Simulation summary

formula  symmetry  theory  enthalpy of formation [eV/atom]
KGeP  R3m, no. 160  DFT-r2SCAN  -0.37
Y3Se2SF3  R32, no. 155  DFT-PBEsol  -2.94
Na2PbCdCl6  R3, no. 146  SevenNet-l3i5 (machine-learned potential)  -1.43
YTaN2O  Ima2, no. 46  DFT-PBEsol  -2.02